Calculated properties

compound  case  functional  remark  result
cluster of 2 titanium atoms on a clean NiSi(010) surface, orientation given in Pnma with b the shortest axis  lowest form found, including any reaction with the surface  r2SCAN+rVV10  this method missed its lab check; may include a change of the surface itself; it reacts with the surface, and a lower structure may well be missing; the thin slab distorts; the surface is metastable, as it has a lower form  binding energy per atom relative to isolated adatoms (positive = bound) 0.15 eV; excess energy per atom relative to the bulk metal -0.92 eV
Sn_3 on clean TaC(100)  lowest form found, unreacted with the surface  DFT-PBEsol  the same calculation in r2SCAN+rVV10 missed its lab check  binding energy per atom relative to isolated adatoms (positive = bound) 0.08 eV; reaction energy for cluster(N) → cluster(N−1) + isolated adatom, all adsorbed 0.08 eV